Calculated properties

## bismuth antimonate in P21/c, monoclinic
DFT-r2SCAN results
E_form: -1.43 eV atom⁻¹

## Ca2Rh4GeSb3 in P-4m2
DFT-r2SCAN results
E_form: -0.74 eV atom⁻¹

## EuSn2O2(OH)2 in P21, monoclinic
r2SCAN+rVV10 results
E_form: -1.74 eV atom⁻¹

## Zr3Ag5 in P4/mmm
DFT-r2SCAN results
E_form: -0.02 eV atom⁻¹